Computed values

Task: estimate the GW (G₀W₀@r2SCAN) result for rhombohedral HgIn4P4S (R3m, no. 160).
Answer: calculated bandgap 1.18 eV

Task: estimate the r2SCAN result for orthorhombic HoRuSi (Pnma, no. 62).
Answer: mean atomic volume 17.5 Å³/atom